Simulation summary

| formula | system | theory | remark | isotropic Al-27 hyperfine coupling of the atom with the most spin (charge state +1) [MHz] |
|---|---|---|---|---|
| oxygen vacancy near the interface between Al2O3 and As-terminated In0.5Ga0.5As(001) | 3.6 Å into the amorphous Al2O3 from interface 2, the lower As-terminated (001) face of In0.5Ga0.5As against Al2O3, at a site bonded to 3 Al | DFT-HSE06 | one site in one model; this method missed its lab check | 635.0 |
| O vacancy near the amorphous-Al2O3/bixbyite-In2O3(001) interface | 4.1 Å from interface 2 in a-Al2O3, coordinated by 3 Al | DFT-HSE06 | one site in one model; this method missed its lab check | 460.5 |
| V_O defect in the vicinity of the interface between a-Al2O3 and the (001) surface of SnO | 6.1 Å from interface 2 in a-Al2O3, coordinated by 3 Al | HSE06+D3(BJ) | one site in one model; this method missed its lab check | 741.9 |